gaseous As(NH2)(NHtBu)2, name: aminobis(tert-butylamino)arsine by r2SCAN-D4//ωB97X-D3(BJ) (remark: not checked against measurements) → ionization energy without geometry relaxation 7.11 eV, adiabatic ionization energy (AIE) 6.98 eV
gaseous WCl5(NiPr2), name: pentachloro(diisopropylamido)tungsten by B2GP-PLYP-D3(BJ)//ωB97X-D3(BJ) (remark: not checked against measurements) → ionization energy without geometry relaxation 9.45 eV, vertical EA 3.16 eV, adiabatic electron affinity (AEA) 3.36 eV, vertical detachment energy of the anion 3.43 eV
gaseous S(OtBu)2, name: bis(tert-butoxo)sulfur by B2GP-PLYP-D3(BJ)//ωB97X-D3(BJ) (remark: not checked against measurements) → ionization energy without geometry relaxation 7.97 eV, adiabatic ionization energy (AIE) 7.36 eV, adiabatic electron affinity (AEA) 0.12 eV, vertical detachment energy of the anion 2.34 eV
gaseous TiCpBr2, name: dibromo(cyclopentadienyl)titanium by CCSD(T)//ωB97X-D3(BJ) (remark: not checked against measurements; a large triples correction) → ionization energy without geometry relaxation 7.58 eV
gaseous NbCl4(NHMe), name: tetrachloro(methylamido)niobium by CCSD(T)//ωB97X-D3(BJ) (remark: not checked against measurements) → ionization energy without geometry relaxation 10.14 eV, vertical EA 2.43 eV, adiabatic electron affinity (AEA) 2.82 eV, vertical detachment energy of the anion 3.03 eV
gaseous Mg(OH)(dmap), name: (1-dimethylamino-2-propoxo)(hydroxo)magnesium by r2SCAN-D4//ωB97X-D3(BJ) (remark: not checked against measurements) → ionization energy without geometry relaxation 8.23 eV, adiabatic IP (cation undergoes rearrangement) 7.70 eV
gaseous Nb(O)H(OiPr)2, name: hydridodiisopropoxooxoniobium by r2SCAN-D4//ωB97X-D3(BJ) (remark: not checked against measurements) → ionization energy without geometry relaxation 9.46 eV, adiabatic IP (cation undergoes rearrangement) 7.07 eV, adiabatic electron affinity (AEA) 0.43 eV, vertical detachment energy of the anion 1.17 eV
gaseous Zr(OMe)4(PH3), name: tetramethoxo(phosphine)zirconium by B2GP-PLYP-D3(BJ)//ωB97X-D3(BJ) (remark: not checked against measurements) → ionization energy without geometry relaxation 9.07 eV, IP_ad (cation is a complex of weakly interacting fragments) 7.55 eV
gaseous PtMe2(PMe3), name: dimethyl(trimethylphosphine)platinum by PBE0-D3(BJ)//ωB97X-D3(BJ) (remark: not checked against measurements) → ionization energy without geometry relaxation 7.60 eV, adiabatic ionization energy (AIE) 6.96 eV, vertical EA 0.18 eV, adiabatic electron affinity (AEA) 0.35 eV, vertical detachment energy of the anion 0.63 eV
gaseous TiCl3(NSi2H6), name: trichloro(disilylamido)titanium by CCSD(T)//ωB97X-D3(BJ) (remark: not checked against measurements) → ionization energy without geometry relaxation 10.39 eV, vertical EA 1.74 eV
gaseous Y(NH2)(NMe2)2, name: amidobis(dimethylamido)yttrium by PBE0-D3(BJ)//ωB97X-D3(BJ) (remark: not checked against measurements) → ionization energy without geometry relaxation 7.04 eV, adiabatic ionization energy (AIE) 6.81 eV, adiabatic electron affinity (AEA) 0.39 eV, vertical detachment energy of the anion 0.66 eV
gaseous MnEt(CO)4, name: tetracarbonyl(ethyl)manganese by ωB97M-V//ωB97X-D3(BJ) (remark: not checked against measurements; the double hybrid and the other functionals disagree) → ionization energy without geometry relaxation 7.96 eV
gaseous ScCl3(SMe2), name: trichloro(dimethyl sulfide)scandium by CCSD(T)//ωB97X-D3(BJ) (remark: not checked against measurements) → ionization energy without geometry relaxation 10.82 eV, adiabatic ionization energy (AIE) 9.71 eV, vertical EA 0.02 eV, adiabatic electron affinity (AEA) 0.65 eV, vertical detachment energy of the anion 1.25 eV
gaseous Si(OMe)3(Me-amd), name: (N,N'-dimethylacetamidinato)trimethoxysilane by B2GP-PLYP-D3(BJ)//ωB97X-D3(BJ) (remark: not checked against measurements) → ionization energy without geometry relaxation 8.13 eV, adiabatic ionization energy (AIE) 7.51 eV
gaseous Zr(tBu)(OMe)3, name: (tert-butyl)trimethoxozirconium by PBE0-D3(BJ)//ωB97X-D3(BJ) (remark: not checked against measurements) → ionization energy without geometry relaxation 7.45 eV, adiabatic ionization energy (AIE) 6.68 eV